Compound; System; Method; Remark; ΔE_sol for host + monoclinic TaON → doped host + monoclinic HfO2 [eV per Ta]
isolated slab with 6 metal-atom layers built from bulk ferroelectric Pca21 Hf0.5Zr0.5O2 in the (001) orientation; polar axis c, Hf and Zr in alternate planes, 1×2 cell, with 2 × (OH⁻ added on the positive face and H⁺ added on the negative face), doped with 1 Ta for Hf and 1 N for O per 53 Å² cell, dopants in the middle layers; r2SCAN on r2SCAN+rVV10 geometries; not checked against measurements; 0.483